Calculated properties

According to r2SCAN on r2SCAN+rVV10 geometries, a Cl atom (bonded to Mo) of intact adsorbed MoO2Cl2 on bare Ge(100), with buckled dimers (p(2×2)) (coverage 0.78 per nm²) has a Bader atomic charge q(Cl) in the electronic ground state of -0.49 e. At the r2SCAN on r2SCAN+rVV10 geometries level, a Cl atom (bonded to Si, and to Hf of the surface; Cl-Si 2.26 Å, Cl-surface Hf 2.70 Å) of intact adsorbed SiCl4 on hydroxylated monoclinic HfO2(-111), with 2.3 terminal OH and 2.3 bridging OH per nm² (coverage 0.76 per nm²) (remark: at best metastable, as a reacted form is lower) shows a Bader atomic charge q(Cl) in the electronic ground state of -0.72 e, a final-state partial charge on Cl from Bader analysis, including the charge of the core hole of 0.00 e and an increase in the adsorbate's Bader electron population with the core hole (an overestimate of the charge transfer) of 0.16. At the r2SCAN level, chlorine at an interstitial site in TaC (tantalum carbide) (space group #225) (most stable site, Cl takes a site of C and pushes that atom out, Cl next to 6 C and 6 Ta, host C displaced off the lattice sites) shows a net Bader charge of chlorine of -0.83 e and a QTAIM atomic basin volume of Cl of 14.7 Å^3. At the r2SCAN on r2SCAN+rVV10 geometries level, a Cl atom (bonded to Al, and to 2 Mo of the surface) of intact adsorbed AlCl3 on bare Mo(110) surface (adsorbed at an areal density of 0.89/nm²) (remark: at best metastable, as a reacted form is lower) shows a Bader atomic charge q(Cl) in the electronic ground state of -0.75 e, a final-state partial charge on Cl from Bader analysis, including the charge of the core hole of -0.15 e and an increase in the adsorbate's Bader electron population with the core hole (an overestimate of the charge transfer) of 0.62. According to r2SCAN on r2SCAN+rVV10 geometries, a Cl atom (in Cl2Si; bonded to Si, and to Ru of the surface) of reacted SiHCl3 (split into Cl2Si (on O and Ru), H (on Ru) and Cl (on Ru)) on 0.25 ML O(hcp)/Ru(0001)-(2×2) (adsorbed at an areal density of 0.99/nm²) (remark: other products may be lower) has a Bader atomic charge q(Cl) in the electronic ground state of -0.64 e, a final-state partial charge on Cl from Bader analysis, including the charge of the core hole of -0.06 e and an increase in the adsorbate's Bader electron population with the core hole (an overestimate of the charge transfer) of 0.63. According to r2SCAN on r2SCAN+rVV10 geometries, a Cl atom (in Cl2H2HfN; bonded to Hf; one of 2 alike) of the adsorbed product of the step O-HfCl3* + NH3 → O-HfCl2(NH2)* + HCl (earlier: HfCl4 binds at O-H and loses Cl as HCl) on hydroxylated α-cristobalite SiO2(101) (single silanols, 4.9 OH/nm²) (adsorbed at an areal density of 0.61/nm²) (remark: the product may have lower forms) has a Bader atomic charge q(Cl) in the electronic ground state of -0.61 e, a final-state partial charge on Cl from Bader analysis, including the charge of the core hole of 0.12 e, an increase in the adsorbate's Bader electron population with the core hole (an overestimate of the charge transfer) of 0.15 and a range of initial-state Cl 2p3/2 core-level shifts among like atoms (max − min) of 0.20 eV. According to r2SCAN on r2SCAN+rVV10 geometries, a Cl atom (in Cl2HSi; bonded to Si; one of 2 alike) of reacted SiHCl3 (split into Cl2HSi (on Si) and Cl (on Si)) on bare Si(100), with buckled dimers (p(2×2)) (coverage 0.85 per nm²) (remark: other products may be lower) has a Bader atomic charge q(Cl) in the electronic ground state of -0.75 e, a final-state partial charge on Cl from Bader analysis, including the charge of the core hole of 0.00 e and an increase in the adsorbate's Bader electron population with the core hole (an overestimate of the charge transfer) of 0.39. At the r2SCAN on r2SCAN+rVV10 geometries level, a Cl atom (no bond to the surface; accepting an H bond from N, accepting 2 H bonds from O) of reacted SiCl4 (split into Cl3Si (on O) and Cl (with no bond to the surface)) on AlN(10-10) with 1 ML of OH on Al and 1 ML of H on N (1 ML = one per top-layer atom of that element) (adsorbed at an areal density of 1.08/nm²) (remark: the surface is metastable, as it has a lower form; other products may be lower) shows a Bader atomic charge q(Cl) in the electronic ground state of -0.75 e, a final-state partial charge on Cl from Bader analysis, including the charge of the core hole of 0.03 e and an increase in the adsorbate's Bader electron population with the core hole (an overestimate of the charge transfer) of 0.19. At the r2SCAN on r2SCAN+rVV10 geometries level, a Cl atom (bonded to Si; one of 2 alike) of intact adsorbed SiH2Cl2 on bare Cu(111) surface (adsorbed at an areal density of 1.14/nm²) shows a Bader atomic charge q(Cl) in the electronic ground state of -0.74 e, a final-state partial charge on Cl from Bader analysis, including the charge of the core hole of -0.07 e and an increase in the adsorbate's Bader electron population with the core hole (an overestimate of the charge transfer) of 0.61. According to r2SCAN on r2SCAN+rVV10 geometries, a Cl atom (bonded to Hf; accepting an H bond from O; Cl-Hf 2.47 Å; one of 2 alike) of intact adsorbed HfCl4 on amorphous Al2O3 bearing 7.2 OH groups per square nanometer (adsorbed at an areal density of 0.90/nm²) (remark: one small patch, and a learned potential made the glass; the surface is metastable, as it has a lower form; a bond of the surface opens) has a Bader atomic charge q(Cl) in the electronic ground state of -0.67 e, a final-state partial charge on Cl from Bader analysis, including the charge of the core hole of 0.05 e, an increase in the adsorbate's Bader electron population with the core hole (an overestimate of the charge transfer) of 0.18 and a range of initial-state Cl 2p3/2 core-level shifts among like atoms (max − min) of 0.18 eV. According to r2SCAN on r2SCAN+rVV10 geometries, a Cl atom (bonded to B, and to Al of the surface; one of 2 alike) of intact adsorbed BCl3 on bare Al(111) surface (adsorbed at an areal density of 0.91/nm²) has a Bader atomic charge q(Cl) in the electronic ground state of -0.77 e, a final-state partial charge on Cl from Bader analysis, including the charge of the core hole of -0.12 e and an increase in the adsorbate's Bader electron population with the core hole (an overestimate of the charge transfer) of 0.46. According to r2SCAN on r2SCAN+rVV10 geometries, a Cl atom (in ClSn; bonded to Sn, and to Al of the surface) of reacted SnCl4 (split into Cl3Sn (on Al and Ni) and Cl (on Al and Ni)) on clean NiAl(110) (adsorbed at an areal density of 1.08/nm²) (remark: other products may be lower) has a Bader atomic charge q(Cl) in the electronic ground state of -0.74 e, a final-state partial charge on Cl from Bader analysis, including the charge of the core hole of -0.10 e and an increase in the adsorbate's Bader electron population with the core hole (an overestimate of the charge transfer) of 0.56. At the r2SCAN on r2SCAN+rVV10 geometries level, a Cl atom (in ClMoO2; bonded to Mo) of the adsorbed product of the step MoO2Cl2 → MoO2Cl* + Cl* on bare InP(110) (coverage 0.68 per nm²) (remark: the product may have lower forms) shows a Bader atomic charge q(Cl) in the electronic ground state of -0.45 e. At the r2SCAN on r2SCAN+rVV10 geometries level, a Cl atom (bonded to Si and Co of the surface; one of 2 alike) of reacted SOCl2 (split into OS (on Co and Si) and 2 × Cl (on Co and Si)) on clean CoSi2(111) surface with Si–Co–Si trilayer termination (adsorbed at an areal density of 0.91/nm²) (remark: other products may be lower) shows a Bader atomic charge q(Cl) in the electronic ground state of -0.66 e, a final-state partial charge on Cl from Bader analysis, including the charge of the core hole of -0.08 e and an increase in the adsorbate's Bader electron population with the core hole (an overestimate of the charge transfer) of 0.49. At the r2SCAN on r2SCAN+rVV10 geometries level, a Cl atom (in Cl3Si; bonded to Si; one of 2 alike) of reacted Si2Cl6 (split into Cl2Si (on Ir and O), Cl3OSi (with O from the slab, on Ir) and Cl (on Ir)) on O-covered Ir(111) (0.25 ML, fcc sites, 2×2) (adsorbed at an areal density of 0.98/nm²) (remark: other products may be lower; a charge-transfer final state, so the main line may lie higher) shows a final-state partial charge on Cl from Bader analysis, including the charge of the core hole of -0.03 e and an increase in the adsorbate's Bader electron population with the core hole (an overestimate of the charge transfer) of 0.66. According to r2SCAN on r2SCAN+rVV10 geometries, a Cl atom (bonded to Ga of the surface) of reacted BCl3 (split into BCl2 (on O and Zn) and Cl (on Ga)) on clean surface of InGaZnO4 in the amorphous phase (adsorbed at an areal density of 0.86/nm²) (remark: one small patch, and a learned potential made the glass; other products may be lower) has a Bader atomic charge q(Cl) in the electronic ground state of -0.57 e, a final-state partial charge on Cl from Bader analysis, including the charge of the core hole of 0.12 e and an increase in the adsorbate's Bader electron population with the core hole (an overestimate of the charge transfer) of 0.27. According to r2SCAN, Cl trapped at a vacancy of N in TiN (space group Fm-3m) (Cl next to 6 Ti and 12 N) has a net Bader charge of chlorine of -0.87 e and a QTAIM atomic basin volume of Cl of 15.2 Å^3. At the r2SCAN on r2SCAN+rVV10 geometries level, a Cl atom (bonded to Ti of the surface) of reacted SiMe3Cl (split into C3H9Si (on Si and Ti) and Cl (on Ti)) on bare C54-TiSi2(001) (coverage 0.64 per nm²) (remark: the thin slab distorts; the surface is metastable, as it has a lower form; other products may be lower) shows a Bader atomic charge q(Cl) in the electronic ground state of -0.66 e, a final-state partial charge on Cl from Bader analysis, including the charge of the core hole of -0.02 e and an increase in the adsorbate's Bader electron population with the core hole (an overestimate of the charge transfer) of 0.44. According to r2SCAN, the fluorine-chlorine pair (F_i–Cl_C) in 4H-silicon carbide (4H polytype, charge 0, on the C site with 4 Si at 1.88 to 1.90 Å, atom: Cl with 3 Si at 2.06 to 2.47 Å and 1 F at 2.19 Å, part of the defect) has a ground-state q_Bader(Cl) of -0.87 e. At the r2SCAN on r2SCAN+rVV10 geometries level, a Cl atom (bonded to Si, and to Si of the surface; Cl-Si 2.20 Å, Cl-surface Si 2.26 Å; one of 2 alike) of intact adsorbed SiCl4 on bare β-Si3N4(0001) (coverage 0.67 per nm²) (remark: the surface is metastable, as it has a lower form; at best metastable, as a reacted form is lower) shows a Bader atomic charge q(Cl) in the electronic ground state of -0.74 e, a final-state partial charge on Cl from Bader analysis, including the charge of the core hole of -0.06 e, an increase in the adsorbate's Bader electron population with the core hole (an overestimate of the charge transfer) of 0.26 and a range of initial-state Cl 2p3/2 core-level shifts among like atoms (max − min) of 0.19 eV. At the r2SCAN on r2SCAN+rVV10 geometries level, a Cl atom (in Cl4Mo; bonded to Mo, and to Ru of the surface; one of 2 alike) of reacted MoCl5 (split into Cl4Mo (on Al and Ru) and Cl (on Al and Ru)) on bare RuAl(110) (coverage 1.00 per nm²) (remark: other products may be lower) shows a Bader atomic charge q(Cl) in the electronic ground state of -0.56 e, a final-state partial charge on Cl from Bader analysis, including the charge of the core hole of -0.03 e, an increase in the adsorbate's Bader electron population with the core hole (an overestimate of the charge transfer) of 0.65 and a range of initial-state Cl 2p3/2 core-level shifts among like atoms (max − min) of 0.12 eV. At the r2SCAN on r2SCAN+rVV10 geometries level, a Cl atom (bonded to Si, and to Ni of the surface; one of 2 alike) of intact adsorbed SiH2Cl2 on bare NiSi(010), in the setting Pnma, whose b is the shortest axis (coverage 0.89 per nm²) (remark: the thin slab distorts; the surface is metastable, as it has a lower form; at best metastable, as a reacted form is lower) shows a Bader atomic charge q(Cl) in the electronic ground state of -0.68 e, a final-state partial charge on Cl from Bader analysis, including the charge of the core hole of -0.07 e and an increase in the adsorbate's Bader electron population with the core hole (an overestimate of the charge transfer) of 0.60. According to r2SCAN on r2SCAN+rVV10 geometries, a Cl atom (bonded to 3 Rh of the surface) of the adsorbed product of the step MoO2Cl2 → MoO2Cl* + Cl* on bare Rh(111) surface (adsorbed at an areal density of 1.01/nm²) (remark: the product may have lower forms) has a Bader atomic charge q(Cl) in the electronic ground state of -0.38 e, a final-state partial charge on Cl from Bader analysis, including the charge of the core hole of 0.01 e and an increase in the adsorbate's Bader electron population with the core hole (an overestimate of the charge transfer) of 0.67. At the r2SCAN on r2SCAN+rVV10 geometries level, a Cl atom (in ClMoO2; bonded to Mo) of the adsorbed product of the step O-H* + MoO2Cl2 → O-MoO2Cl* + HCl on GaAs(110) with 1 ML of OH on Ga and 1 ML of H on As (1 ML = one per top-layer atom of that element) (adsorbed at an areal density of 0.74/nm²) (remark: the surface is metastable, as it has a lower form; the product may have lower forms) shows a Bader atomic charge q(Cl) in the electronic ground state of -0.50 e. According to r2SCAN, chlorine at an interstitial site in ScAl (space group #221) (most stable position, Cl coordination: 2 Al + 4 Sc) has a net Bader charge of chlorine of -1.39 e and a QTAIM atomic basin volume of Cl of 19.4 Å^3. According to r2SCAN, a single Cl atom inserted into amorphous Ti42Si8N50 (in one cell, at the most stable site, with nearby atoms Ti 2.45, Ti 2.47, Ti 2.49, N 2.73, N 2.75, N 2.77, Ti 3.01 Å away) (remark: a most stable site has a host atom moved to another place, and a lower one may have been missed; a learned potential made the glass) has a Bader effective charge of Cl of -0.73 e, a Cl partial volume (approx.) of 3.2 Å^3 and a largest shift in a host atom's position (one nitrogen atom) of 2.00 Å.